Simulation summary

Within HSE, substitutional Cl on the O site in baddeleyite (O2Zr) (charge 0, spin 1/2, on the O site with 3 Zr at a mean 2.09 Å, about C1 symmetry, nucleus: O with 4 Zr at 2.15 to 2.28 Å, 3.77 Å from the atom with the most spin) is found to have a principal component of A(¹⁷O) with the smallest absolute value of 1.64 MHz, an intermediate-magnitude principal value of the ¹⁷O hyperfine tensor of 1.79 MHz, a ¹⁷O A-tensor eigenvalue of largest magnitude of -5.34 MHz and a core contribution to the ¹⁷O Fermi contact term of 1.50 MHz.

The reaction [S]* + MoF6 → F* + [S]MoF5* at a full inhibitor layer of butanethiol (bound by BuSH → C4H9* + S* + ½ H2; 2.7 per nm²) on bare W(110) (1.48 nm² cell, gas at 10 Pa) was studied in transition-state theory on r2SCAN+rVV10 (remark: not checked against measurements; from a constrained structure, not a true saddle; the product can fall back, so it assumes a further step that takes 1 s; with estimated vibrations), where its log10 of the net rate per site in s⁻¹ at 250 °C, ignoring competing reactions equals -4.0, its log10 of the net rate per site in s⁻¹ at 400 °C, ignoring competing reactions equals -3.1 and its log10 of the net rate per site in s⁻¹ at 550 °C, ignoring competing reactions equals -2.6.

antipolar orthorhombic Pbca Hf0.5Zr0.5O2 with a boron cation fraction of 12.5% and a compensating oxygen-vacancy concentration of 3.12% of O sites (zero pressure, one Hf14Zr14B4O62 SQS) was studied in r2SCAN+rVV10, where its V/N_cation equals 33.21 Å3.

Within PBE0-D3(BJ)/SMD//B3LYP-D4 with no outer waters and a literature proton hydration energy, the aqueous deprotonation step [WO2Cl(OH)2(H2O)]⁻ → [WO2Cl(OH)3]²⁻ + H⁺ (remark: the same calculation in ωB97M-V/SMD missed its lab check; the method's mean absolute error on like measurements is 4.1 log units) is found to have a −log₁₀ Ka (T = 25 °C) of 12.2.